Computed values

Formula & Symmetry & Case & Functional & Remark & Result \\
\hline
gaseous AlMe2(OH)⁺ & - & doublet, cation of: hydroxodimethylaluminium & ωB97X-D3(BJ) & - & highest Hirshfeld spin density on any one methyl ligand 0.69; Hirshfeld fragment spin population ρ_spin of the hydroxo ligand 0.02 \\
dissociation of adsorbed SiH3F into adsorbed SiH3 and F on Mo(110) & - & - & harmonic transition-state theory on optB88-vdW//rev-vdW-DF2 & the same calculation in rev-vdW-DF2 missed its lab check on barriers; it probably has a faster way to split & log10 k_fwd (s⁻¹) at 200 °C -0.8; log10 k_fwd (s⁻¹) at 300 °C 1.6; log10 k_fwd (s⁻¹) at 400 °C 3.2; log10(k_rev/s⁻¹) at 300 °C, per site at unit coverages 2.0; log10 of the probability of reaction per surface impingement from the gas at 300 °C 0.0 \\
low-density amorphous InGaZnO4 (5.53 g/cm³) & - & O atom (bonded to 2 In and 1 Ga at 1.83 to 2.11 Å), defect-free, quenched sample 7 & r2SCAN with semicore states & such values missed their lab check; a learned potential made the glass & C_Q (e²qQ/h) of ¹⁷O 4.63 MHz \\
bare Co(0001) slab & - & surface Co atom (bonded to H and 9 Co; level with the adsorbate-free surface's top heavy atom; one of 2 alike) beside reacted PH3 (split into PH2 (on Co) and H (on Co)), coverage 1.19 per nm² & RPBE ΔSCF on r2SCAN+rVV10 geometries & its lab check passed, but had no case like this; its calibration, in a metal, may not carry over; other products may be lower; about the mean of a spin-split line & Fermi-referenced Co 2p3/2 XPS binding energy calibrated to a single measured peak 778.16 eV \\
surface-bound RuCl2(CO)3 on aluminum-terminated RuAl(100) & - & - & RPBE//rev-vdW-DF2 & the same calculation in rev-vdW-DF2 missed its lab check; some starts fell apart, so it may be short-lived & adsorption energy, with more negative values meaning stronger binding -3.24 eV; ΔEf (vs. Ru(s), CH4(g), H2O(g), HCl(g), H2(g)) 2.86 eV \\
wurtzite AlN with Mg on 25% of the cation sites and Ta on 12.5% of the cation sites & - & (0001) film at +3% biaxial strain, one quasi-random Al30Mg12Ta6N48 cell & r2SCAN+rVV10 & not checked against measurements & a-axis lattice parameter 3.314 angstrom; cell parameter c 4.868 angstrom \\
interstitial H in non-crystalline In-Zn oxide of metal ratio In:Zn = 1:5 & - & - & r2SCAN meta-GGA & a learned potential made the glass; the activation energy is too high, to judge by measurements & spread (σ) between samples of the long-range migration energy barrier from the most stable site, charge +1 0.10 eV \\
one added water molecule (whole or as two hydroxyls) in amorphous In-Zn oxide (In:Zn = 1:3) & - & at a site beside a void where it rests at charge 0 as two hydroxyls, with O bonded to Zn at 2.05 Å, Zn at 2.10 Å, In at 2.15 Å, and O bonded to Zn at 2.04 Å, Zn at 2.08 Å, Zn at 2.10 Å & r2SCAN meta-GGA & a learned potential made the glass; not checked against measurements, and a related check on crystals missed; one site in one model & E(2 OH) − E(intact molecule) -0.38 eV \\
BCl3 adsorbed on bare bixbyite-structured In2O3(111) & - & coverage 0.56 per nm², intact & HSE06-D3//r2SCAN+rVV10 & not checked against measurements; at best metastable, as a reacted form is lower in r2SCAN+rVV10 & Ead (negative values indicate attraction to the surface) -2.72 eV \\
bcc W & - & r2SCAN structure & HSE06 + Boltzmann transport with a constant mean free path & not checked against measurements & transverse orbital magnetoresistance ratio averaged over three axes for field times mean free path of 100 T nm 0.98 %; transverse orbital magnetoresistance ratio averaged over three axes for field times mean free path of 1000 T nm 32 %; three-axis-averaged longitudinal orbital magnetoresistance at Bλ = 100 T·nm 0.041 %; three-axis-averaged longitudinal orbital magnetoresistance at Bλ = 1000 T·nm 0.61 % \\
the gas-phase reaction Si(NHtBu)(OMe)3 → Si(NH2)(OMe)3 + Me2C=CH2 & - & - & transition-state theory on ωB97M-V//PBE0-D3(BJ) & not checked against measurements & log10 of the high-pressure-limit rate constant in s⁻¹ at 200 °C -19.4; log10 of the high-pressure-limit rate constant in s⁻¹ at 300 °C -13.6; log10 of the high-pressure-limit rate constant in s⁻¹ at 400 °C -9.5 \\
free-standing (011) slab of polar orthorhombic (Pca21) Hf0.5Zr0.5O2 with 8 cation layers & - & polar axis c, Hf and Zr in alternate planes, with 2 × (F⁻ added on the positive face and O replaced by F on the negative face) per 37 Å² cell, faces named by its polarization as cut & r2SCAN+rVV10 & not checked against measurements; the film left that phase as it relaxed, and what it became depends on the search & average bond length of 2-fold coordinated F at the negative polar surface 2.21 angstrom; average Bader charge of F bonded to 2 cations at the negative polar face -0.78 e; average bond length of 3-fold coordinated O at the negative polar surface 2.11 angstrom; average Bader charge of O bonded to 3 cations at the negative polar face -1.29 e \\
4H-SiC & - & silver interstitial defect (Ag_i), net spin 1 μB at charge 0 and 0 μB at charge -1, in a metastable form at charge -1 & r2SCAN meta-GGA & one charge is never the lowest (negative U); this method missed its lab check & (-/0) defect level above the top of the valence band 2.18 eV; (-/0) defect level below the bottom of the conduction band 0.43 eV \\
Si0.5Ge0.5(100)-(2×1), with one H on each dimer atom & - & etch step (*Ge)GeF3 + HF(g) → *GeH + GeF4(g) (HF breaking the last Ge-Ge back bond; once the site has reacted with 2 HF), 1.22 nm² cell & HSE06-D3(BJ)//r2SCAN+rVV10 & not checked against measurements; one random arrangement of the alloy & binding energy of the reactant on the surface before reaction (negative if bound) -0.36 eV; ΔE (separated reactants → separated products) 0.52 eV; reaction energy from the separated reactants to the adsorbed products, before desorption 0.18 eV; E_des of the gaseous product 0.34 eV \\
monoclinic HfO2 & No. 14 & pair made of an aluminum atom occupying a hafnium lattice site and a nitrogen atom occupying an oxygen lattice site (Al_Hf–N_O), charge +3, spin 1/2, on the O site with 3 Hf at a mean 2.08 Å, about C1 symmetry, nucleus: Hf with 7 O at 2.02 to 2.38 Å, 3.36 Å from the atom with the most spin & DD-PBE0 on HSE06 geometries & the isotropic part lacks core polarization & ¹⁷⁷Hf isotropic hyperfine parameter a_iso 6.76 MHz; axial part (A∥ − A_iso)/2 of the ¹⁷⁷Hf hyperfine tensor 0.86 MHz \\
bare (0001)-oriented β-Si3N4 surface & - & surface Si atom (bonded to 3 N, and to S of the adsorbate; 0.1 Å below the adsorbate-free surface's top heavy atom) beside reacted H2S (split into SH (on Si) and H (on N)), coverage 0.67 per nm² & r2SCAN on r2SCAN+rVV10 geometries & the surface is metastable, as it has a lower form; other products may be lower & Bader effective charge of silicon in the ground state 2.97 e; Bader charge on Si in the core-hole state, including the charge of the hole 2.51 e \\
Co(CO)2(NO)⁻ + NH3 dissociation channel of gas-phase Co(CO)2(NO)(NH3)⁻ & - & - & ωB97M-V//ωB97X-D3(BJ) & not checked against measurements; spin-contaminated; the ion is at best metastable & reaction energy for dissociation at 0 K -0.30 eV \\
F2 adsorbed on hydroxylated α-Al2O3(0001) with 15.3 × 10¹⁴ bridging OH per cm² & - & coverage 0.73 per nm², reacted: split into F (on O) and HF (with H from the surface, unbound), 1 F-F bond opened & RPBE-D3//r2SCAN+rVV10 & not checked against measurements & reactive chemisorption energy, gas-phase reference (negative = exothermic) -2.09 eV \\
the gas-phase dissociative ionization e⁻ + Mo(NtBu)H → MoH⁺ + NtBu + 2 e⁻ & - & - & PBE0-D3(BJ)//ωB97X-D3(BJ) & not checked against measurements & thermochemical threshold at 0 K 11.60 eV \\
amorphous ternary oxide containing gallium and zinc in a mole ratio of 1 to 2 & - & O atom (bonded to 2 Ga and 1 Zn; 3.06 Å from the defect) at an O vacancy (charge 0; the missing O was bonded to 2 Ga and 2 Zn; nearest metals Ga at 1.6 Å, Ga at 1.7 Å, Zn at 2.6 Å, Zn at 2.8 Å and Zn at 3.3 Å) & LAK on r2SCAN geometries & such values missed their lab check; a learned potential made the glass; includes a lasting rearrangement of the glass & C_Q (e²qQ/h) of ¹⁷O 5.07 MHz \\
single gas-phase pair of neutral Cd and Pt atoms & - & lowest electronic state found, relative to the separate atoms & scalar-relativistic MP2 & not checked against measurements; lacks spin-orbit coupling, which matters here & energy relative to the separated atoms at R = 1.8 Å 6.363 eV; energy relative to the separated atoms at R = 2 Å 0.830 eV \\
dissociation of adsorbed CH3C(C)NH2 into adsorbed CH3C(C)NH and H on Rh(111) & - & - & rev-vdW-DF2 & not checked against measurements & reaction energy for separately adsorbed reactants and products 0.20 eV \\
F/Si(100)-(2×1) (1 ML, one F per dimer atom) & - & reacted F2 (split into 2 × F (on Si)), coverage 0.85 per nm² & r2SCAN on r2SCAN+rVV10 geometries & other products may be lower & E_vac(with adsorbate) − E_vac(without adsorbate) 0.01 eV \\
gaseous Bi2I6, the dimer of BiI3 & - & from the crystal with space group R-3, 2 formula units per primitive cell & rev-vdW-DF2 & - & dipole moment 2.44 D; lowest harmonic frequency 14 cm⁻¹ \\
wurtzite GaN & P63mc & Sc on Ga's site next to a vacancy of N, net spin 0 μB at charge +3 and 1 μB at charge +2, in a metastable form at charge +2 & HISS & the pair isn't bound at some charges & ΔQ (+3/+2) 5.79 amu^½ Å; maximum displacement of any atom between the q = +3 and q = +2 geometries 0.70 angstrom \\
polar Pca2₁ phase of Hf0.5Zr0.5O2 with 6.25 cat.% Sb and compensating vacancies on 1.56% of O sites & - & stress-free, one quasi-random Hf15Zr15Sb2O63 cell, single domain, axis 1 the long one and 3 along the polarization as counted from fluorite & r2SCAN+rVV10 & not checked against measurements & piezoelectric modulus d33 -2.0 pm/V; piezoelectric modulus d31 -2.8 pm/V; piezoelectric modulus d32 -2.3 pm/V; piezoelectric modulus d15 -3.3 pm/V; piezoelectric modulus d24 7.4 pm/V; thin-film piezoelectric coefficient d33,f along c, substrate-clamped -3.63 pm/V \\
the gas-phase reaction CrO → Cr + O & - & - & PBE0-D3(BJ) & - & reactant Cr-O distance to the leaving group 1.602 angstrom; summed Wiberg-Mayer bond order to the departing ligand 1.89; relaxed bond force constant k_relaxed for the bond that dissociates 559 N/m; net Bader charge on the leaving group in the reactant -0.85 e; De (frozen fragment geometries) 403 kJ/mol \\
gas-phase EI fragmentation AlCl3 + e⁻ → [AlCl2]⁺ + Cl + 2e⁻ & - & - & CCSD(T)//ωB97X-D3(BJ) & not checked against measurements & thermochemical threshold at 0 K 12.79 eV \\
the gas-phase dissociative electron attachment e⁻ + Ta(SiH3)F4 → Ta(SiH3)F3 + F⁻ & - & - & r2SCAN-D4//ωB97X-D3(BJ) & not checked against measurements & thermochemical threshold at 0 K 2.80 eV \\
amorphous 4:1:1 indium-gallium-zinc oxide & - & In atom (bonded to 7 O at 2.05 to 2.55 Å), defect-free, quenched sample 3 & HSE06 on r2SCAN geometries & such values missed their lab check, which had only other elements; a learned potential made the glass & ¹¹⁵In NQCC (C_Q) -342 MHz \\
an isolated pair of neutral Li and Pb atoms & - & lowest electronic state found, classical scattering by the repulsive part of the potential, by centre-of-mass energy & scalar-relativistic ωB97M-V & not checked against measurements & momentum transfer cross-section σmt at a collision energy of 100 eV 2.46 Å²; momentum transfer cross-section σmt at a collision energy of 300 eV 1.31 Å²; momentum transfer cross-section σmt at a collision energy of 1000 eV 0.573 Å²; momentum transfer cross-section σmt at a collision energy of 3000 eV 0.241 Å² \\
gas-phase negative ion formation via e⁻ + SOBr → SO⁻ + Br & - & - & PBE0-D3(BJ)//ωB97X-D3(BJ) & not checked against measurements & thermochemical threshold at 0 K 0.86 eV \\